{"compound": "HfFe6Ge6", "space_group": "P6/mmm", "system": "(10-11) surface, 7.5 Å film", "method": "PBEsol", "remark": "not the ground state", "surface energy [J/m²]": 1.7}
{"compound": "Ni2GeSi", "space_group": "P21", "system": "(100) surface, 4.6 Å film", "method": "PBEsol", "surface energy [J/m²]": 0.9}
{"compound": "rhombohedral HfZrC2(11-20) slab", "space_group": "R-3m, No. 166", "system": "8.2 Å thick film", "method": "PBEsol", "surface energy [J/m²]": 3.7}
{"compound": "Li2PdO2", "space_group": "Immm", "system": "(010) surface, 7.6 Å film", "method": "AM05", "remark": "doubtful: it includes the strain energy of another functional's geometry", "surface energy [J/m²]": 0.7}
{"compound": "rhombohedral Pb5S3Te2(11-20) slab", "space_group": "R-3m, No. 166", "system": "4.3 Å thick film", "method": "MACE-MPA-0 (machine-learned potential)", "surface energy [J/m²]": 0.1}
{"compound": "monoclinic InGaSeTe(100) slab", "space_group": "C2, No. 5", "system": "12.7 Å thick film", "method": "PBEsol", "remark": "doubtful: it includes the strain energy of another functional's geometry", "surface energy [J/m²]": 0.1}
{"compound": "Fe3Ni2", "space_group": "I4/mmm", "system": "(110) surface, 3.5 Å film", "method": "PBEsol", "surface energy [J/m²]": 3.1}
{"compound": "monoclinic ScAl5N6(010) slab", "space_group": "C2/m, No. 12", "system": "4.4 Å thick film", "method": "PBEsol", "surface energy [J/m²]": 3.8}
{"compound": "AgPb", "space_group": "Pm-3m", "system": "(110) surface, 12.9 Å film", "method": "PET-OMat-S (machine-learned potential)", "surface energy [J/m²]": 0.3}
{"compound": "orthorhombic CoWP(010) slab", "space_group": "Pnma, No. 62", "system": "7.5 Å thick film", "method": "MACE-MPA-0 (machine-learned potential)", "surface energy [J/m²]": 2.3}
{"compound": "Au", "space_group": "Fm-3m", "system": "(111) surface, 4.7 Å film", "method": "rSCAN", "remark": "doubtful: it includes the strain energy of another functional's geometry", "surface energy [J/m²]": 0.7, "lab value": "Au (fcc, Fm-3m): mean surface energy = 1.4 J/m²"}
{"compound": "cubic TiRuAgAl(110) slab", "space_group": "F-43m, No. 216", "system": "4.4 Å thick film", "method": "PET-OMAD-S (machine-learned potential)", "surface energy [J/m²]": 1.5}
{"compound": "Fe3NiB2", "space_group": "Fmm2", "system": "(110) surface, 3.6 Å film", "method": "PBEsol", "surface energy [J/m²]": 2.8}
{"compound": "anatase titania(110) slab", "system": "4.0 Å thick film", "method": "PBE", "surface energy [J/m²]": 1.4, "lab value": "TiO2 (anatase, I41/amd): mean surface energy = 0.74 J/m² (anhydrous surface)"}
{"compound": "orthorhombic Al3As2Sb(010) slab", "space_group": "Imm2, No. 44", "system": "18.6 Å thick film", "method": "PET-OMat-S (machine-learned potential)", "surface energy [J/m²]": 0.7}
{"compound": "monoclinic SnSi3CGe3(010) slab", "space_group": "Cm, No. 8", "system": "9.5 Å thick film", "method": "PBEsol", "remark": "doubtful: it includes the strain energy of another functional's geometry", "surface energy [J/m²]": 0.8}
{"compound": "rutile GeO2", "space_group": "P42/mnm", "system": "(001) surface, 4.3 Å film", "method": "LDA", "remark": "doubtful: it includes the strain energy of another functional's geometry", "surface energy [J/m²]": 2.8}
{"compound": "HfWN2", "space_group": "P-6m2", "system": "(11-20) surface, 5.8 Å film", "method": "revPBE", "remark": "doubtful: it includes the strain energy of another functional's geometry", "surface energy [J/m²]": 2.3}
{"compound": "W", "space_group": "Im-3m", "system": "(111) surface, 6.4 Å film", "method": "EAM (force field)", "surface energy [J/m²]": 3.3, "lab value": "W (Im-3m): mean surface energy = 2.8 J/m² (solid-vapor surface)"}
{"compound": "cubic cadmium selenide(110) slab", "space_group": "F-43m, No. 216", "system": "4.3 Å thick film", "method": "LDA", "remark": "doubtful: it includes the strain energy of another functional's geometry", "surface energy [J/m²]": 0.4}
{"compound": "orthorhombic Zr2PtNi(010) slab", "space_group": "Amm2, No. 38", "system": "5.1 Å thick film", "method": "PET-OMat-S (machine-learned potential)", "surface energy [J/m²]": 1.7}
{"compound": "trigonal NiCoS2(10-10) slab", "space_group": "P-3m1, No. 164", "system": "8.7 Å thick film", "method": "LDA", "remark": "doubtful: it includes the strain energy of another functional's geometry", "surface energy [J/m²]": 0.8}
{"compound": "monoclinic SnGeTe2(010) slab", "space_group": "Cm, No. 8", "system": "8.5 Å thick film", "method": "LDA", "surface energy [J/m²]": 0.4}
{"compound": "tetragonal Mg2CdZnO4(110) slab", "space_group": "P4mm, No. 99", "system": "6.6 Å thick film", "method": "PBE", "remark": "doubtful: it includes the strain energy of another functional's geometry", "surface energy [J/m²]": 0.6}